## oxygen vacancy near the a-HfO<sub>2</sub>/a-In<sub>2</sub>O<sub>3</sub> interface, layer: amorphous HfO<sub>2</sub>, distance from interface 2: 0.7 Å, bonded atoms: 2 Hf + 2 In
HISS results
remark: one site in one model; shallow levels aren't counted; a nearby site is lower; a lower state of another sort isn't counted; a lower structure may be missing
lowest-formation-energy charge state across the whole amorphous In<sub>2</sub>O<sub>3</sub> band gap: 2 e